DFT results

Nb<sub>2</sub>V<sub>3</sub>Mo [R-3m, #166] by r2SCAN → elastic modulus c<sub>11</sub> 296 GPa, elastic modulus c<sub>12</sub> 156 GPa, elastic modulus c<sub>13</sub> 162 GPa, elastic modulus c<sub>33</sub> 317 GPa, elastic modulus c<sub>44</sub> 71.7 GPa, elastic modulus c<sub>14</sub> 7.1 GPa
AuSc<sub>3</sub>O<sub>6</sub> [P-1, #2] by r2SCAN → elastic modulus c<sub>24</sub> -23.5 GPa, elastic modulus c<sub>25</sub> 18.8 GPa, elastic modulus c<sub>26</sub> -21.5 GPa, elastic modulus c<sub>34</sub> 1.4 GPa, elastic modulus c<sub>35</sub> 41.1 GPa, elastic modulus c<sub>36</sub> 4.8 GPa
Mg<sub>3</sub>Fe<sub>4</sub>V<sub>6</sub>O<sub>24</sub> [P-1, #2] by r2SCAN+U → elastic modulus c<sub>24</sub> -0.2 GPa, elastic modulus c<sub>25</sub> -7.7 GPa, elastic modulus c<sub>26</sub> 2.4 GPa, elastic modulus c<sub>34</sub> -1.0 GPa, elastic modulus c<sub>35</sub> -10.6 GPa, elastic modulus c<sub>36</sub> 1.6 GPa
SrTeSe2 [Pmn21] by r2SCAN+rVV10 → elastic modulus c<sub>11</sub> 58.3 GPa, elastic modulus c<sub>12</sub> 15.6 GPa, elastic modulus c<sub>13</sub> 30.9 GPa, elastic modulus c<sub>22</sub> 36.5 GPa, elastic modulus c<sub>23</sub> 19.6 GPa, elastic modulus c<sub>33</sub> 39.4 GPa
Sc<sub>2</sub>CoRu<sub>3</sub> [R-3m, #166] by r2SCAN → elastic modulus c<sub>11</sub> 271 GPa, elastic modulus c<sub>12</sub> 184 GPa, elastic modulus c<sub>13</sub> 113 GPa, elastic modulus c<sub>33</sub> 292 GPa, elastic modulus c<sub>44</sub> 56.2 GPa, elastic modulus c<sub>14</sub> 17.4 GPa
C13H13FN2OS [P-1] by r2SCAN+rVV10 → elastic modulus c<sub>45</sub> -0.6 GPa, elastic modulus c<sub>46</sub> -0.2 GPa, elastic modulus c<sub>56</sub> 0.0 GPa
BiCoO(AsO<sub>4</sub>) [P-1, #2] by r2SCAN+U → elastic modulus c<sub>11</sub> 125 GPa, elastic modulus c<sub>12</sub> 48.6 GPa, elastic modulus c<sub>13</sub> 45.5 GPa, elastic modulus c<sub>22</sub> 116 GPa, elastic modulus c<sub>23</sub> 42.4 GPa, elastic modulus c<sub>33</sub> 135 GPa
MgCdSe<sub>2</sub> [Pmc2<sub>1</sub>, #26] by r2SCAN+rVV10 → elastic modulus c<sub>11</sub> 73.9 GPa, elastic modulus c<sub>12</sub> 44.4 GPa, elastic modulus c<sub>13</sub> 38.0 GPa, elastic modulus c<sub>22</sub> 72.6 GPa, elastic modulus c<sub>23</sub> 37.7 GPa, elastic modulus c<sub>33</sub> 81.7 GPa
BaIr<sub>2</sub>Cu [R3m, #160] by r2SCAN → elastic modulus c<sub>11</sub> 268 GPa, elastic modulus c<sub>12</sub> 105 GPa, elastic modulus c<sub>13</sub> 18.0 GPa, elastic modulus c<sub>33</sub> 135 GPa, elastic modulus c<sub>44</sub> 9.4 GPa, elastic modulus c<sub>14</sub> 5.1 GPa
Sr<sub>3</sub>Ga<sub>2</sub>Sn<sub>2</sub> [Immm, #71] by r2SCAN → elastic modulus c<sub>44</sub> 20.7 GPa, elastic modulus c<sub>55</sub> 27.9 GPa, elastic modulus c<sub>66</sub> 33.2 GPa
MnIr<sub>4</sub>Al<sub>5</sub> [P4/mmm, #123] by r2SCAN → elastic modulus c<sub>11</sub> 390 GPa, elastic modulus c<sub>12</sub> 102 GPa, elastic modulus c<sub>13</sub> 142 GPa, elastic modulus c<sub>33</sub> 245 GPa, elastic modulus c<sub>44</sub> 139 GPa, elastic modulus c<sub>66</sub> 130 GPa
MgMnTi(PO4)3 [Cc] by r2SCAN+U → elastic modulus c<sub>11</sub> 188 GPa, elastic modulus c<sub>12</sub> 85.7 GPa, elastic modulus c<sub>13</sub> 97.2 GPa, elastic modulus c<sub>22</sub> 243 GPa, elastic modulus c<sub>23</sub> 107 GPa, elastic modulus c<sub>33</sub> 210 GPa